GGA-PBEsol run on Co1 Cu4 [R-3m], (10-11) facet, film thickness 8.6 Å finished: E_vac − EF = 4.6 eV